{"compound": "amorphous Si3N4 with 4.3×10¹⁴ cm⁻² NH2 and 4.3×10¹⁴ cm⁻² NH", "system": "reaction [C5H7O2]* + MoO2Cl2 → Cl* + [C5H7O2]MoO2Cl at a full inhibitor layer of acetylacetone (enol) (bound by Hacac + NH2* → C5H7O2* + NH3; 3.4 per nm²), 1.16 nm² cell, gas at 10 Pa", "method": "transition-state theory on r2SCAN+rVV10", "remark": "not checked against measurements; a higher saddle may lie on the way; its edge-sharing tetrahedra may be unusually reactive; one patch of a glass that a learned potential made; the slab has a lower form; with estimated vibrations", "base-10 logarithm of the per-site net rate in s⁻¹ at 250 °C, assuming no competing reactions": -25.4, "base-10 logarithm of the per-site net rate in s⁻¹ at 400 °C, assuming no competing reactions": -19.8, "base-10 logarithm of the per-site net rate in s⁻¹ at 550 °C, assuming no competing reactions": -16.2}
{"compound": "amorphous HfO2 surface bearing 6.7 OH groups per nm²", "system": "reaction O-H* + Hf(OtBu)4 → O-Hf(OtBu)3* + tBuOH (Hf(OtBu)4 = tetrakis(tert-butoxo)hafnium) at a full inhibitor layer of trimethoxy(propyl)silane (bound by Si(nPr)(OMe)3 + H* → SiC5H13O2* + CH4O; 2.5 per nm²), less one molecule per cell,, 1.19 nm² cell, gas at 10 Pa", "method": "transition-state theory on optB88-vdW//r2SCAN+rVV10", "remark": "not checked against measurements; crowded by its periodic images; from a constrained structure, not a true saddle; one patch of a glass that a learned potential made; the top may be a constrained point on the way into the layer; with estimated vibrations", "base-10 logarithm of the per-site net rate in s⁻¹ at 150 °C, assuming no competing reactions": -3.6, "base-10 logarithm of the per-site net rate in s⁻¹ at 250 °C, assuming no competing reactions": -3.8, "base-10 logarithm of the per-site net rate in s⁻¹ at 350 °C, assuming no competing reactions": -4.5}
{"compound": "SiOCH, modeled as methylated amorphous SiO2 with 2.8 Si-CH3 and 1.4 OH per nm²", "system": "reaction O-[C5H13O2Si]* + MoO2Cl2 → O-MoO2Cl* + [C5H13O2Si]Cl at a full inhibitor layer of trimethoxy(propyl)silane (bound by Si(nPr)(OMe)3 + H* → SiC5H13O2* + CH4O; 0.7 per nm²), 1.45 nm² cell, gas at 10 Pa", "method": "transition-state theory on optB88-vdW//r2SCAN+rVV10", "remark": "not checked against measurements; one patch of a glass that a learned potential made; the slab may have a lower form; with estimated vibrations", "base-10 logarithm of the per-site net rate in s⁻¹ at 250 °C, assuming no competing reactions": -9.0, "base-10 logarithm of the per-site net rate in s⁻¹ at 400 °C, assuming no competing reactions": -7.0, "base-10 logarithm of the per-site net rate in s⁻¹ at 550 °C, assuming no competing reactions": -5.7}
{"compound": "amorphous Al2O3 surface bearing 7.2 OH groups per nm²", "system": "reaction Mo(cht)(CO)3 → Mo(cht)(CO)2* + CO (Mo(cht)(CO)3 = tricarbonyl(cycloheptatriene)molybdenum) at a full inhibitor layer of acetic acid (bound by AcOH + OH* → C2H3O2* + H2O; 5.4 per nm²), 1.11 nm² cell, gas at 10 Pa", "method": "transition-state theory on optB88-vdW//r2SCAN+rVV10", "remark": "not checked against measurements; a surface atom is drawn up, over an unknown barrier; from a constrained structure, not a true saddle; one patch of a glass that a learned potential made; the final products' energy is unknown; the reference layer relaxed to a lower form; the slab has a lower form; with estimated vibrations", "base-10 logarithm of the per-site net rate in s⁻¹ at 150 °C, assuming no competing reactions": -36.7, "base-10 logarithm of the per-site net rate in s⁻¹ at 250 °C, assuming no competing reactions": -30.1, "base-10 logarithm of the per-site net rate in s⁻¹ at 350 °C, assuming no competing reactions": -25.6}
{"compound": "Ru(0001) (clean surface)", "system": "reaction [C4H9S]* + HfI4 → I* + [C4H9S]HfI3 at a full inhibitor layer of butanethiol (bound by BuSH → C4H9S* + ½ H2; 5.7 per nm²), 1.57 nm² cell, gas at 10 Pa", "method": "transition-state theory on rev-vdW-DF2//r2SCAN+rVV10", "remark": "not checked against measurements; a higher saddle may lie on the way; an inhibitor lifts off the surface, over an unknown barrier; from a constrained structure, not a true saddle; includes a rearrangement of the surface; the separated products may be too high; the top may be a constrained point on the way into the layer; with estimated vibrations", "base-10 logarithm of the per-site net rate in s⁻¹ at 150 °C, assuming no competing reactions": -29.8, "base-10 logarithm of the per-site net rate in s⁻¹ at 250 °C, assuming no competing reactions": -24.4, "base-10 logarithm of the per-site net rate in s⁻¹ at 350 °C, assuming no competing reactions": -20.8}
{"compound": "pristine TiN(100)", "system": "reaction MoCl5 → MoCl4* + Cl* at a full inhibitor layer of pyridine (bound by pyridine → C5H4N* + ½ H2; 4.5 per nm²), 1.78 nm² cell, gas at 10 Pa", "method": "transition-state theory on rev-vdW-DF2//r2SCAN+rVV10", "remark": "not checked against measurements; each molecule is taken to wait as the bound ion; from a constrained structure, not a true saddle; its electronic state is in doubt; the adsorbed precursor is ionized, so this holds only at about one per cell; the product can fall back, so it assumes a further step that takes 1 s; the top may be a constrained point on the way into the layer; with estimated vibrations", "base-10 logarithm of the per-site net rate in s⁻¹ at 250 °C, assuming no competing reactions": -2.5, "base-10 logarithm of the per-site net rate in s⁻¹ at 400 °C, assuming no competing reactions": -2.5, "base-10 logarithm of the per-site net rate in s⁻¹ at 550 °C, assuming no competing reactions": -4.0}
{"compound": "bare W(110)", "system": "reaction HfCp(NMe2)3 → C11H22HfN3* + H* (by C-H scission; HfCp(NMe2)3 = (cyclopentadienyl)tris(dimethylamido)hafnium) at a full inhibitor layer of benzaldehyde (bound by benzaldehyde → C7H5O* + ½ H2; 2.0 per nm²), less one molecule per cell,, 1.48 nm² cell, gas at 10 Pa", "method": "transition-state theory on rev-vdW-DF2//r2SCAN+rVV10", "remark": "not checked against measurements; an unconfirmed saddle; with estimated vibrations", "base-10 logarithm of the per-site net rate in s⁻¹ at 150 °C, assuming no competing reactions": 4.1, "base-10 logarithm of the per-site net rate in s⁻¹ at 250 °C, assuming no competing reactions": 4.1, "base-10 logarithm of the per-site net rate in s⁻¹ at 350 °C, assuming no competing reactions": 4.0}